Simulation summary

amorphous InGaZnO4 of low density (4.75 g/cm³), O atom (bonded to 3 In; 2.62 Å from the defect) at an O vacancy (charge +2; the missing O was bonded to 2 In and 1 Ga; nearest metals Ga at 2.0 Å, In at 2.4 Å, Zn at 2.8 Å, Ga at 2.8 Å and In at 2.8 Å)
functional: LAK on r2SCAN geometries
remark: such values missed their lab check; a learned potential made the glass; includes a lasting rearrangement of the glass
C_Q(¹⁷O): 5.43 MHz

monoclinic HfO2(001) on amorphous SiO2, Hf atom (bonded to 5 O at 1.89 to 2.20 Å; 1.3 Å into the monoclinic HfO2 from the interface) in a stack
functional: PBEsol ΔSCF on HSE06 geometries
remark: atoms' shifts narrowly missed their lab check; one small model of the interface; the frozen core made Hf's shifts 21% too large in test molecules
Hf 4f XPS chemical shift from the mean line in the interior of the monoclinic HfO2 layer: 0.03 eV
initial-state part of the Hf 4f shift (relative to the mean line inside the monoclinic HfO2): -0.17 eV
final-state (screening) part of the Hf 4f shift (relative to the mean line inside the monoclinic HfO2): 0.20 eV

amorphous-phase In2O3, In atom (bonded to 5 O; 2.82 Å from the defect) at an O vacancy holding one H (charge -1; as H on metal; the missing O was bonded to 3 In; nearest metals In at 1.4 Å, In at 1.9 Å, In at 2.3 Å, In at 3.1 Å and In at 3.8 Å)
functional: r2SCAN
remark: such values missed their lab check, which had only other elements; a learned potential made the glass; metals trap two of the electrons, and in HSE06 such forms are almost never as stable as charge +1
¹¹⁵In quadrupolar coupling constant C_Q: 257 MHz
ηQ: 0.05

amorphous SiO2 with 4.1 OH per nm², N atom (in a molecule with no bond to the surface; bonded to 2 C and Si; accepting an H bond from O) of intact adsorbed SiMe3(NEt2), coverage 0.69 per nm²
functional: HSE06 ΔSCF on r2SCAN+rVV10 geometries
remark: its lab check passed, but had no case like this; one small patch, and a learned potential made the glass; the surface is metastable, as it has a lower form; at best metastable, as a reacted form is lower
N 1s BE (vs. E_vac of the adsorbate-free surface, one-point calibration to experiment): 404.34 eV

TS1 for Ge-S hydrolysis of GeH2(OH)-SGeH3 (GeS2 cluster model) in water, 3 further explicit waters, in pure water, associative path; at this point: Ge-O forms and 3 H transfers
functional: B3LYP-D4/C-PCM
germanium–sulfur separation along the bond to the leaving group: 2.622 Å
magnitude of the unstable-mode frequency: 493 cm⁻¹
incipient Ge–O bond length: 1.944 Å
entering group–reaction centre–leaving group angle: 176 deg

gaseous HfH
functional: PBE0-D3(BJ)
remark: spin-orbit coupling is treated only roughly
electric dipole moment: 1.41 D
orbital energy of the HOMO: -4.67 eV
computed energy difference between the LUMO and the HOMO: 2.86 eV
ZPE correction to the electronic energy: 10.1 kJ/mol
molar entropy under standard conditions of pressure, 298 K: 218 J/(mol K)
strongest infrared absorption peak, harmonic wavenumber: 1684 cm⁻¹

3R-ZrCl2
functional: r2SCAN+rVV10//rev-vdW-DF2
remark: not checked against measurements
heat of formation at 298 K from solid zirconium and Cl2 gas at 1 bar, with harmonic phonons: -2.030 eV per atom

amorphous In-Ga-Zn oxide (In:Ga:Zn = 1:3:2), Zn atom (neighbours O at 1.93, 2.04 and 2.08 Å; H at 1.58 Å; nearest metal Ga at 2.92 Å; 1.58 Å from the defect) at an O vacancy holding one H (charge -1; as H on metal; the missing O was bonded to 2 Ga and 1 Zn; nearest metals Zn at 1.9 Å, Ga at 2.0 Å, Ga at 2.7 Å, Ga at 3.2 Å and In at 3.4 Å)
functional: LAK on r2SCAN geometries
remark: such values missed their lab check; a learned potential made the glass; metals trap two of the electrons, and in HSE06 such forms are almost never as stable as charge +1
⁶⁷Zn quadrupolar coupling constant C_Q: 27.1 MHz
ηQ: 0.73

interstitial F at the (103)[010] symmetric tilt grain boundary in C11b WSi2, one solute atom per 1.00 nm²
functional: PBEsol
remark: not checked against measurements
energy of the solute at its most stable segregation site minus that at an interstitial site in bulk WSi2: -1.72 eV

H-covered diamond(001)-2×1, neutral P atom on C's site, 1.01 nm² cell
functional: r2SCAN+rVV10
remark: this method missed its lab check; a carrier lies partly on the slab's underside; includes a rearrangement of the surface; its electronic state is in doubt
surface-layer segregation energy, referenced to the ninth layer, negative if favourable: -3.40 eV
segregation energy from the ninth atomic layer to the top atomic layer, with that site's H gone to the gas as ½ H2 (negative if favourable): -5.02 eV

an O vacancy near the interface of SiO2 on Si0.5Ge0.5(001) strained to Si, 4.5 Å into the amorphous SiO2 from interface 2, at a site bonded to 2 Si, Fermi level at the VBM of Si0.5Ge0.5, against O2 molecules
functional: r2SCAN
remark: one site in one model; not checked against measurements
formation energy of the +1 charge state: 8.44 eV
formation energy of the 0 charge state: 5.90 eV

the reaction MoBr4(g) + 2 HCOOH(g) → Mo(s) + 2 CO2(g) + 4 HBr(g)
functional: ωB97M(2) with measured sublimation enthalpies
remark: the same calculation in ωB97M-V missed its lab check
change in enthalpy on reaction, ΔH, at 298 K: -0.15 eV

the gas-phase dissociative ionization e⁻ + MoO2(acac)2 → MoO2(acac) + acac⁺ (rearranged) + 2 e⁻, acac: acetylacetonato
functional: ωB97M-V//ωB97X-D3(BJ)
remark: not checked against measurements
0 K thermochemical threshold energy: 11.34 eV

3C-SiC, O substituting for C (O_C), 3C polytype, charge +1, spin 1/2, about Td symmetry, nucleus: O with 4 Si at 1.99 to 2.02 Å, part of the defect, 1.99 Å from the atom with the most spin
functional: r2SCAN on HSE06 geometries
remark: the cell is far too small for this state
¹⁷O quadrupole coupling constant: 0.00 MHz
atomic spin population (Voronoi partitioning): 0.020 electrons

a free-standing (11-20) film of 10 cation layers cut from wurtzite (P63mc) ZnO, at +2% biaxial strain, bare
functional: r2SCAN+rVV10
remark: this method missed its lab check
percent change in the distance between cation planes 1 and 2 with respect to the bulk (counting inward from each surface and averaging the two): -19.2 %
percent change in the distance between cation planes 2 and 3 with respect to the bulk (counting inward from each surface and averaging the two): 5.4 %
percent change in the distance between cation planes 3 and 4 with respect to the bulk (counting inward from each surface and averaging the two): -2.2 %
percent change in the distance between cation planes 4 and 5 with respect to the bulk (counting inward from each surface and averaging the two): 1.2 %
percent change in the distance between cation planes 5 and 6 with respect to the bulk (counting inward from each surface and averaging the two): -0.8 %

gaseous Mn(CO)3, name: tricarbonylmanganese
functional: ωB97X-D3(BJ)
ZPVE: 0.624 eV
lowest harmonic vibrational frequency: 36 cm⁻¹
highest harmonic frequency ω_max: 2178 cm⁻¹

reaction dmpd* + O* → CH3C(CH2)CHC(CH2)CH2* + OH* on Ru(10-15), dmpd: 2,4-dimethylpentadienyl
functional: harmonic transition-state theory on optB88-vdW//rev-vdW-DF2
remark: the same calculation in rev-vdW-DF2 missed its lab check on barriers
log₁₀(k1/s⁻¹), forward step, per site with θ = 1 for each adsorbed reactant, T = 200 °C: -5.2
log₁₀(k1/s⁻¹), forward step, per site with θ = 1 for each adsorbed reactant, T = 300 °C: -2.0
log₁₀(k1/s⁻¹), forward step, per site with θ = 1 for each adsorbed reactant, T = 400 °C: 0.2
lg(k_rev/s⁻¹) at 300 °C, site-normalised, unit coverages: 0.9

ScAl7N8 (space group Cm), Sb on Al's site, an ordered alloy, on the 2a site with 4 N neighbours at a mean 1.91 Å
functional: HSE06
remark: a further charge may be stable
maximum stable charge state: 2 e
minimum stable charge state: -2 e

a-In–Ga–Zn–O with cation ratio In:Ga:Zn = 3:2:1, O atom (of a hydroxyl; neighbours Zn at 2.10 Å (which has 5 O), In at 2.30 Å (5 O), In at 2.47 Å (6 O), In at 2.58 Å (6 O); H at 0.975 Å; 0.97 Å from the defect) at interstitial H (charge -1; as a hydroxyl; nearest metals Zn at 2.3 Å, Ga at 2.5 Å, In at 2.7 Å, In at 2.7 Å and In at 2.7 Å)
functional: LAK ΔSCF on r2SCAN geometries
remark: a learned potential made the glass; it may ionize in a larger cell; metals trap two of the electrons, and in HSE06 such forms are almost never as stable as charge +1; includes a lasting rearrangement of the glass; without the cell's charged background, about 0.2 eV higher per unit of positive charge
oxygen 1s core-level binding energy minus its mean value in the film without defects: 0.54 eV

amorphous In-Zn oxide (In:Zn = 1:5), O atom (bonded to 3 Zn; to 4 Zn without the defect; 1.61 Å from the defect) at interstitial H (charge -1; as a hydroxyl; nearest metals Zn at 2.3 Å, Zn at 2.3 Å, Zn at 2.6 Å, Zn at 2.7 Å and Zn at 2.9 Å)
functional: r2SCAN
remark: such values missed their lab check; a learned potential made the glass; it may ionize in a larger cell; metals trap two of the electrons, and in HSE06 such forms are almost never as stable as charge +1; the sign means little, as η is near 1
C_Q(¹⁷O): 3.38 MHz
ηQ: 0.95

hexagonal GeNb3S6 (space group P63/mcm), r2SCAN structure
functional: PBEsol
areal ballistic conductance for transport normal to the (0001) plane: 0.0715 ×10¹⁵ S/m²
areal ballistic conductance for transport normal to the (10-10) plane: 0.269 ×10¹⁵ S/m²
areal ballistic conductance for transport normal to the (11-20) plane: 0.269 ×10¹⁵ S/m²
areal ballistic conductance for transport normal to the (10-11) plane: 0.254 ×10¹⁵ S/m²

a shorted capacitor of tetragonal (P4mm) BaTiO3 (001) between TiC(001) electrodes, 17 cation planes thick, ending in BaO, rock-salt TiC strained to fit the film, abrupt single-domain model
functional: PBEsol with a finer k-mesh on r2SCAN+rVV10 geometries
remark: the same calculation in r2SCAN+rVV10 missed its lab check; the electrode is strained by up to 8.2%; carriers spilled into the film in r2SCAN+rVV10, so barriers and fields reflect a pinned band edge, not the interface; includes any change in the interface's bonding
Φn(P away from electrode) − Φn(P toward electrode): -0.18 eV

monoclinic HfO2, W substituting for Hf (W_Hf), net spin 2 μB at charge -2 and 1 μB at charge -3, in a metastable form at charge -3
functional: HISS
remark: one charge is never the lowest (negative U); the same atoms are lower as another defect; the host also self-traps holes; such values missed their lab check
FWHM at 0 K of the luminescence from hole capture by a centre of charge -3: 0.49 eV

adsorbed CH3CHC on the Si-terminated (011) facet of IrSi (axes chosen so that b < a < c)
functional: rev-vdW-DF2
net Bader charge of the adsorbate: -0.62 e
change in work function due to adsorption of one adsorbate per 1.57 nm²: -0.27 eV
highest-frequency harmonic mode of the adsorbate: 3013 cm⁻¹